First-principles data

When Al2Ga3Sc (No. 123) is calculated with r2SCAN, the net spin moment is 0.00 μB/atom. When Ni3ZnNaO5 (No. 2) is calculated with r2SCAN, the largest local moment is 1.60 μ_B, the magnetization is 0.00 T and the E(lowest non-FM order) − E(FM) is -54 meV per magnetic atom. When NbNaBr2Cl6 (No. 2) is calculated with r2SCAN+rVV10 (remark: without LO-TO splitting), the highest-frequency Γ mode without LO–TO splitting is 368 1/cm. We ran r2SCAN+U on CrNiLi2O4 (No. 10) and found that its net spin moment is 0.50 μB/atom. When Nb2HfTe2 (No. 123) (wavelength: 633, thickness: 10) is calculated with r2SCAN+rVV10, the lowest plasma energy Ep over electric-field directions is 0.94 eV, the R at 633 nm is 45 %, the localised surface plasmon Q factor (−ε1/ε2) for 633 nm light is 0.00, the lightness index L* is 72, the a* (redness/greenness) is 1 and the b* (yellowness/blueness) is 1. When CaPdH2 (P4/mmm) is calculated with PBEsol, the ρ(300 K) for 8 nm × 8 nm wire is 9.8 uOhm cm. When PdLi3H3 (No. 176) is calculated with r2SCAN, the calculated Eg is 1.07 eV. When LuOCl (No. 166) is calculated with r2SCAN, of the electrons alone, at long wavelengths, the linear birefringence is 0.120 and the RI is 1.851. We ran r2SCAN+rVV10 on LaCl (No. 194) and found that its volume per atom is 25.0 Å3/atom. We ran HSE06 on PbSnF4 (Pmmn) and found that its calculated minimum direct band gap is 4.49 eV. In experiments on PbSnF4 (fluorite, Fm-3m), the band gap is 3.5 eV (quenched to room temperature). We ran HSE06 on CdLuKPo3 (No. 63) and found that its calculated minimum direct band gap is 1.52 eV. We ran PBEsol on Co2LiSe4 (No. 164) and found that its electron-phonon-coupling-weighted log-average phonon energy is 17.1 meV and its electron–phonon coupling constant times mean square phonon energy is 128 meV².